First-principles data

Q: What does r2SCAN give for the (001) facet of LaSr2F8 (Immm) (18.2 Å film)?
A: The surface energy σ is 0.69 J m-2.